Computed values

At the r²SCAN level, NASICON-type NaTi2(AsO4)3 shows a strongest infrared line of 792 cm-1, a strongest infrared line's intensity of 6013 km/mol, a total infrared intensity of 24081 km/mol and a highest polar longitudinal frequency of 1041 cm-1.
According to r2SCAN+U and HSE06, Ni3Se4O10Cl2 (C2/m, #12) has a strongest infrared line of 583 cm-1, a strongest infrared line's intensity of 3046 km/mol, a total infrared intensity of 9460 km/mol and a highest polar longitudinal frequency of 910 cm-1.
At the r2SCAN and HSE06 level, T-GdTaO4 shows a strongest infrared line of 643 cm-1, a strongest infrared line's intensity of 2658 km/mol, a total infrared intensity of 5645 km/mol and a highest polar longitudinal frequency of 820 cm-1.
According to r²SCAN, Sr2Hf7O16 (R-3) has a strongest infrared line of 301 cm-1, a strongest infrared line's intensity of 6258 km/mol, a total infrared intensity of 24780 km/mol and a highest polar longitudinal frequency of 729 cm-1.
According to r²SCAN, BaHgO2 (R-3m, #166) has a strongest infrared line of 604 cm-1, a strongest infrared line's intensity of 1020 km/mol, a total infrared intensity of 1719 km/mol and a highest polar longitudinal frequency of 707 cm-1.
According to r2SCAN+rVV10 and r2SCAN, CdSb2 (Pna21) has a strongest infrared line of 116 cm-1, a strongest infrared line's intensity of 23.6 km/mol, a total infrared intensity of 125 km/mol and a highest polar longitudinal frequency of 186 cm-1.
According to r2SCAN+U and HSE06, MnTiSb2O8 (Cmmm, #65) has a strongest infrared line of 375 cm-1, a strongest infrared line's intensity of 3067 km/mol, a total infrared intensity of 13392 km/mol and a highest polar longitudinal frequency of 831 cm-1.
At the r²SCAN level, Tb(HCO2)3 (R3m, #160) shows a strongest infrared line of 1600 cm-1, a strongest infrared line's intensity of 3896 km/mol, a total infrared intensity of 7095 km/mol and a highest polar longitudinal frequency of 3065 cm-1.